Ir$_{2}$WTe$_{6}$ (space group P$\bar{3}$1m, trigonal); r2SCAN+rVV10; volumetric mass density 9.59 g cm⁻³; signed distance to the hull of all other phases (positive above) 196 meV/atom; atomization energy per atom 4.36 eV atom⁻¹; density of states at the Fermi level 0.49 per eV per atom
BiMoO4 (space group I-4m2); r2SCAN+rVV10; volumetric mass density 6.66 g cm⁻³; signed distance to the hull of all other phases (positive above) 213 meV/atom; atomization energy per atom 5.00 eV atom⁻¹; density of states at the Fermi level 0.16 per eV per atom
HfMnNiZn$_{2}$Ge$_{4}$ (space group P3m1, trigonal); DFT-r2SCAN; volumetric mass density 7.27 g cm⁻³; signed distance to the hull of all other phases (positive above) 41 meV/atom; atomization energy per atom 3.91 eV atom⁻¹
Ba$_{2}$AuBi (space group Fm$\bar{3}$m, cubic); r2SCAN+rVV10; volumetric mass density 7.97 g cm⁻³; signed distance to the hull of all other phases (positive above) 24 meV/atom; atomization energy per atom 3.73 eV atom⁻¹
Ce$_{3}$EuErN$_{5}$ (space group R$\bar{3}$m, rhombohedral); DFT-r2SCAN; volumetric mass density 8.47 g cm⁻³; signed distance to the hull of all other phases (positive above) 16 meV/atom; density of states at the Fermi level 0.72 per eV per atom
silver selenide (space group Cmcm, orthorhombic), ISPIN = 1; DFT-r2SCAN; volumetric mass density 7.11 g cm⁻³; atomization energy per atom 2.87 eV atom⁻¹; vs expt.: Ag2Se (P212121): density 8 g/cm³, cohesive energy 2.91 eV per atom (heats of formation)
TiCu$_{4}$As$_{2}$P$_{2}$ (space group P$\bar{3}$m1, trigonal); r2SCAN+rVV10; volumetric mass density 6.04 g cm⁻³; atomization energy per atom 4.18 eV atom⁻¹; density of states at the Fermi level 0.279 per eV per atom
V$_{4}$Si$_{4}$O$_{13}$ (space group P$\bar{1}$, triclinic); r2SCAN+U; volumetric mass density 3.68 g cm⁻³; signed distance to the hull of all other phases (positive above) 78 meV/atom
HfFe$_{4}$As$_{2}$ (space group P4$_{2}$/mnm, tetragonal); DFT-r2SCAN; volumetric mass density 9.42 g cm⁻³; atomization energy per atom 4.67 eV atom⁻¹; density of states at the Fermi level 0.586 per eV per atom
FeRu (space group Pm$\bar{3}$m, cubic); DFT-r2SCAN; volumetric mass density 10.04 g cm⁻³; signed distance to the hull of all other phases (positive above) 55 meV/atom; atomization energy per atom 5.43 eV atom⁻¹; density of states at the Fermi level 0.71 per eV per atom
MgAuScSiS$_{4}$ (space group P1, triclinic); r2SCAN+rVV10; volumetric mass density 4.35 g cm⁻³; signed distance to the hull of all other phases (positive above) 81 meV/atom; atomization energy per atom 4.64 eV atom⁻¹; density of states at the Fermi level 0.02 per eV per atom
CaLa$_{2}$Fe$_{3}$C$_{6}$ (space group Amm2, orthorhombic); DFT-r2SCAN; volumetric mass density 5.55 g cm⁻³; signed distance to the hull of all other phases (positive above) 69 meV/atom; atomization energy per atom 5.96 eV atom⁻¹; density of states at the Fermi level 0.07 per eV per atom